DFT results

Task: estimate the MACE-MPA-0 (machine-learned potential) result for ordered Ta0.4Nb0.6 (space group Fmmm).
Answer: lowest optical phonon at the zone centre (negative if imaginary) 38.06 cm⁻¹

Q: What does PET-OMAD-S (machine-learned potential) give for LiZr3 (space group P63/mmc)?
A: The lowest optical phonon at the zone centre (negative if imaginary) is 64.50 cm⁻¹.

Task: estimate the LDA result for quaternary Heusler CrFeCoGe.
Answer: density of states within about 0.2 eV of the Fermi level 0.803 states/eV per atom, mean Fermi velocity 1.424 10⁵ m/s, spin polarisation near the Fermi level 95.74 % and largest spin moment on one atom 1.579 μB

Q: What does rev-vdW-DF2 give for TaTi2Ru (space group P4/mmm) (fixed ZrTi2Ru cell)?
A: The density of states within about 0.2 eV of the Fermi level is 0.937 states/eV per atom and the mean Fermi velocity is 3.569 10⁵ m/s.

Q: What does PBEsol give for Ti2Ir2BiSb (space group P-4m2) (fixed Hf2Ir2BiSb cell)?
A: The lowest optical phonon at the zone centre (negative if imaginary) is 63.95 cm⁻¹.

Q: What does HSE06 give for SrThBr6 (space group R-3) (-1% biaxial strain parallel to (0001))?
A: The calculated band gap is 5.45 eV.

Q: What does rVV10 give for HfSeH2 (space group R-3m) (-3% (0001) biaxial strain, out-of-plane dimension fixed)?
A: The energy relative to the unstrained cell is 18.98 meV/atom and the mean in-plane stress, positive in tension is -8.283 GPa.

Task: estimate the r²SCAN+SOC result for MgZnGeS4 (space group I-4) (uniaxially strained by +2.4% along [110]).
Answer: calculated band gap 2.79 eV

Q: What does MACE-MPA-0 (machine-learned potential) give for Sc2MoC2 (space group C2/c)?
A: The formation energy is -0.52 eV per atom.

Q: What does LDA give for AgCu6In (space group P-6m2)?
A: The volume is 12.8 Å³ per atom.

Q: What does HSE06 give for Ti3Cu (space group Fm-3m) (remark: doubtful: the cells may be in different spin or electronic states, so their differences needn't come from the stated change)?
A: The formation energy is 0.05 eV per atom.

Task: estimate the HSE06+D3 result for LuAlCl6 (space group C2).
Answer: calculated band gap 6.19 eV